DFT results

- TlInPbBr2I2 [Cm, No. 8]: PET-MAD-S 1.6 (machine-learned potential) bulk modulus 15 GPa
- monoclinic CoAs2: r2SCAN bulk modulus 143 GPa
- YAgHfS4 [Imma]: PBEsol bulk modulus 72 GPa
- TaAu4 [I4/m]: PBEsol bulk modulus 198 GPa
- Sr2ZrPdO6 [Fm-3m]: MACE-MPA-0+D3(BJ) (machine-learned potential) bulk modulus 146 GPa
- Sr2Cu [I4/mcm, No. 140]: PET-MAD-S 1.6 (machine-learned potential) bulk modulus 23 GPa
- Ti2MoPd [Fm-3m, No. 225]: PET-OMAD-S (machine-learned potential) bulk modulus 173 GPa
- Al2In3NAs4 [Cm, No. 8]: PBEsol bulk modulus 71 GPa
- Bi2CrInO6 [R3, No. 146]: PBEsol bulk modulus 122 GPa
- YSc3GaN5 [R3m, No. 160]: PBEsol bulk modulus 203 GPa
- CoPdZn2N [P4/mmm, No. 123]: MACE-MPA-0 (machine-learned potential) bulk modulus 134 GPa
- Zr2TiTe6 [C2/m, No. 12]: rVV10 bulk modulus 31 GPa
- Ga3BN2P2 [P-4m2, No. 115]: PBEsol bulk modulus 146 GPa
- Al3As2Sb [I-4m2, No. 119]: PBEsol bulk modulus 65 GPa
- MoAgNi2 [I-4m2, No. 119]: HSE06 bulk modulus 209 GPa
- Pt4Al3Ga [Im-3m]: PET-OMat-S (machine-learned potential) bulk modulus 177 GPa